Calculated properties

Compound; Case; Theory; Remark; Reaction energy without zero-point or thermal corrections [eV]; Gibbs free energy change at 200 °C for gaseous reactants and products each at 1 bar [eV]; Gibbs free energy change at 300 °C for gaseous reactants and products each at 1 bar [eV]; Gibbs free energy change at 400 °C for gaseous reactants and products each at 1 bar [eV]
reaction Rh(acac)(CO)2(g) + 19/6 O3(g) → Rh(s) + 3 CO2(g) + 4 CO(g) + 7/2 H2O(g); acac: acetylacetonate; r2SCAN+rVV10//rev-vdW-DF2; this method missed its lab check, putting depositions too far uphill; -21.03; -25.56; -26.47; -27.37
the reaction Mo((CH3)3CN)2Cl2(g) + 1/2 Si2H6(g) → Mo(s) + 2 CH3C(CH2)CH3(g) + SiCl2(g) + 5/2 H2(g) + N2(g); -; r2SCAN+rVV10//rev-vdW-DF2; this method missed its lab check, putting depositions too far uphill; 3.20; -0.73; -1.43; -2.14